Crystal & System & Method & Remark & Result \\
\hline
reaction RuCl₂(CO)₃* → RuCl₂(CO)₂* + CO* on Al-terminated RuAl(100) whose surface already holds 5.6 CH₃ per nm² & in-plane cell area 1.07 nm² & rev-vdW-DF2 & this method missed its lab check on clean surfaces' barriers; the layer rearranges into a higher form than its reference, and a lower one may exist & forward barrier Ea,fwd, referenced to the adsorbed reactant 1.04 eV \\
gas-phase dissociation Cu(nacnac)(SMe2) → Cu(nacnac) + Me2S & nacnac: N,N'-dimethyl-2,4-pentanediiminato & B2GP-PLYP-D3(BJ)//ωB97X-D3(BJ) & not checked against measurements & BDE(0 K) 1.03 eV \\
zinc-blende CSi & Mn_Si center, neutral charge state, spin moment 3 μB, defect density 1×10²⁰ cm⁻³ & HSE06 (partly with r2SCAN force constants) + T-matrix and Boltzmann transport & the same calculation in r2SCAN missed its lab check; leaves out scattering by the defect's spin or reorientation; rough, as its electronic state depends on the k-points; rough, as a distortion around the defect is nearly unstable & average mass-only phonon-defect scattering rate at 2 THz 0.065 ns⁻¹; average mass-only phonon-defect scattering rate at 3 THz 0.39 ns⁻¹; average mass-only phonon-defect scattering rate at 4 THz 1.6 ns⁻¹; average mass-only phonon-defect scattering rate at 6 THz 19 ns⁻¹; average mass-only phonon-defect scattering rate at 8 THz 92 ns⁻¹; average mass-only phonon-defect scattering rate at 12 THz 40 ns⁻¹ \\
In-Zn-O in the amorphous phase (In:Zn at. ratio 1:3) & H atom (of a hydroxyl; nearest O at 0.993 and 1.86 Å; its O has Zn at 1.99 Å (which has 4 O), Zn at 1.99 Å (3 O), Zn at 2.25 Å (4 O)) at an O vacancy holding two H (charge +2; as one H on metal and a hydroxyl; the missing O was bonded to 4 Zn; nearest metals Zn at 1.9 Å, Zn at 1.9 Å, Zn at 2.1 Å, Zn at 3.2 Å and Zn at 3.4 Å) & r²SCAN & such values missed their lab check, which had only other elements; a learned potential made the glass & ²H quadrupole coupling C_Q (eQV_zz/h) 0.216 MHz; ηQ 0.04 \\
gas-phase protolysis SiH(N(CH3)2)3 + PH3 → CH3N(CH3)SiH(PH2)N(CH3)CH3 + HN(CH3)2 & - & ωB97X-D3(BJ) & - & ΔSr(T = 298 K, P = 1 bar) 33.6 J/(mol K); change in zero-point energy on reaction 9.8 kJ/mol \\
amorphous indium gallium zinc oxide (In:Ga:Zn = 1:3:2 in atomic ratio) with interstitial oxygen & site hosting a peroxide anion at net defect charge 0, cation–O distances 1.88 Å (Ga) and 2.05 Å (Zn) for one atom, 2.13 Å (Zn) and 2.21 Å (In) for the other & r²SCAN & a learned potential made the glass; not checked against measurements, and a related check on crystals missed; one site in one model; includes a lasting rearrangement of the glass & (0/−2) CTL above the VBM 0.72 eV \\
cubic TeZn & Ge_Zn center, total magnetic moment 0 μB for q = +2 and 1 μB for q = +1 & HSE & such barriers missed their lab check, and real ones can be far lower & classical electron capture barrier at charge +2 from the configuration coordinate diagram 1.59 eV; electron capture barrier from Marcus theory (initial charge state +2) 1.50 eV; classical activation energy for hole capture at charge +1, from the CC diagram 0.05 eV; Marcus barrier height for hole trapping at the defect with charge +1 0.04 eV \\
InAlP2 (P-4m2) with C on 6.25% of the In sites (6.8×10²⁰ cm⁻³) & ordered alloy, periodic array of neutral dopants, at the undoped r2SCAN lattice, site symmetry m, no spin-orbit coupling & LAK on r2SCAN geometries & not checked against measurements; another form is close in energy, and other methods may prefer it & change in energy with doping of the lowest level split from the top of the valence band, for minority spin -0.171 eV; minority-spin spectral weight of the lowest VBM sublevel 12 %; change in energy with doping of the next-to-lowest level split from the top of the valence band, for minority spin -0.018 eV; minority-spin spectral weight of the second-lowest VBM sublevel 44 %; third-lowest split VBM level, shift on doping, minority spin 0.192 eV; spectral weight of the third-lowest level into which the valence band edge splits, minority spin 29 % \\